Within r²SCAN+D3(BJ), a nanosheet of ordered W0.5Mo0.5S1.5Se0.5 in C2/m, No. 12 (2 monolayers) is found to have an ionization potential of 5.77 eV.
Within optB88-vdW, the (010) face of TlHClBr in Cm, No. 8 (15.0 Å thick film) is found to have an ionization potential of 6.01 eV.
Within TM, the (100) face of BaHgAsF in P4/nmm, No. 129 (8.9 Å thick film) is found to have an ionization potential of 3.45 eV.
The (100) face of ordered CdSe0.4Te0.6 in Imm2, No. 44 (4.5 Å thick film) was studied in PBEsol, where its ionization potential equals 5.51 eV.